Simulation summary

formula & space group & method & result \\
\hline
CaPtGa & P6_3/mmc, hexagonal & r²SCAN & CIELAB lightness L* 79; a* (CIELAB colour) -3; colour coordinate b* 2; C* value in CIELAB color space 4 \\
Ag4Zn2Al5 & C2/m & r²SCAN & silver 4d occupation number per atom 9.8; band center ε_4d − EF of occupied Ag states -6.10 eV; zinc 3d occupation number per atom 10; band center ε_3d − EF of occupied Zn states -8.17 eV; aluminum 3p occupation number per atom 2.5; band center ε_3p − EF of occupied Al states -4.14 eV \\
CoO & R-3m, rhombohedral & r2SCAN+U & Co–O nearest-neighbor distance 2.13 Å \\
TiCuZnIn & Pmmm, orthorhombic & r²SCAN & absorptive part of the interband relative permittivity at 3 eV 14; absorptive part of the interband relative permittivity at 5 eV 11 \\
ZnInGaTe2Se2 & C2, monoclinic & r2SCAN+rVV10 & E_above_hull 28 meV/atom; cohesive energy Ec 3.13 eV atom⁻¹; crystallographic density Dx 5.47 g/cm3; ΔEf with SOC -0.584 eV atom⁻¹ \\
Ti2Ir5Ge & Pbam, orthorhombic & r²SCAN & ⟨q_Bader⟩(Ti) 1.63 e; ⟨q_Bader⟩(Ir) -0.74 e; ⟨q_Bader⟩(Ge) 0.46 e \\
CoRh2Pt & P4/mmm, tetragonal & r²SCAN & Drude plasma energy ħΩ_p 6.86 eV; root-mean-square Fermi velocity 5.48 ×10⁵ m/s; ρ·λ 6.28 ×10⁻¹⁶ Ω m²; minimum plasma frequency 6.55 eV; Drude plasma energy (maximum over directions) 7.44 eV; ρλ product along the best axis 5.37 ×10⁻¹⁶ Ω m² \\
Ag2MgInTe4 & I-4, tetragonal & r2SCAN+rVV10 & CIELAB lightness L* 56; a* (CIELAB colour) -9; colour coordinate b* 2; C* value in CIELAB color space 10 \\
Fr2GeSe3 & C2/m, monoclinic & r2SCAN+rVV10 & formation energy -1.03 eV atom⁻¹ \\
MgAg8Al2 & C2/m, monoclinic & r²SCAN & 450 nm reflectance 64 %; 550 nm reflectance 66 %; 633 nm reflectance 77 %; 650 nm reflectance 79 % \\
Na4CrV3O8 & C2/m & r2SCAN+U & V–O nearest-neighbor distance 2.01 Å; Cr–O nearest-neighbor distance 2.02 Å; Na–O nearest-neighbor distance 2.33 Å \\
Ti5Ga6 & Immm, orthorhombic & r²SCAN & V/N 16.0 A^3/atom \\
Mg2CrN3 & Cmc2_1, orthorhombic & r²SCAN & magnesium electric field gradient (Vzz) 1.35 ×10²¹ V/m²; ηQ(Mg) 0.17; magnitude of e²qQ/h at the Mg site 6.51 MHz; frequency of the uppermost Mg NQR line 1.94 MHz; chromium electric field gradient (Vzz) -6.32 ×10²¹ V/m²; ηQ(Cr) 0.13 \\
MnPdBr6 & C2/m & r2SCAN+U+rVV10 & density of states effective mass of holes 6.3 mₑ; VB effective density of states at 300 K 4e+20 cm^-3; ΔE to next VB (same spin) 0.02 eV \\
LaPt3Ge2 & P6_3/mmc, hexagonal & r²SCAN & volume-normalised absorption cross-section of a small spherical particle in water over 400–700 nm 20 μm²/μm³; volume-normalised absorption cross-section of a small spherical particle in water over 700–1350 nm 5.6 μm²/μm³ \\
Ca3AgIn2 & Cmmm, orthorhombic & r²SCAN & CIELAB lightness L* 78; a* (CIELAB colour) 5; colour coordinate b* 1; C* value in CIELAB color space 5 \\